Simulation summary

Formula  Case  Functional  Remark  Result
bare (10-10) face of AlN  surface Al atom (bonded to 3 N, and to N of the adsorbate; level with the adsorbate-free surface's top heavy atom; one of 2 alike) beside reacted HfCp(NMe2)3 (split into C9H17HfN2 (on Al and N) and C2H6N (on Al)), surface coverage 0.59 nm⁻²  r2SCAN ΔSCF on r2SCAN+rVV10 geometries  its lab check passed, but had no case like this; other products may be lower  core-level Al 2p3/2 binding-energy shift (relative to the substrate's own line) 0.63 eV; initial-state part of the Al 2p3/2 shift (relative to the substrate's own line) 0.60 eV; final-state (screening) part of the Al 2p3/2 shift (relative to the substrate's own line) 0.03 eV
bare amorphous Al2O3 substrate  Al atom (bonded to 3 Cl, and to 2 O of the surface) of intact adsorbed AlCl3, surface coverage 0.90 nm⁻²  PBEsol ΔSCF on r2SCAN+rVV10 geometries  not checked against measurements; one small patch, and a learned potential made the glass; partly dissociated, with a bond stretched by over 18%; a bond of the surface opens  core-level Al 2p3/2 binding-energy shift (relative to Al bonded to 3 Cl in gaseous AlCl3) -1.55 eV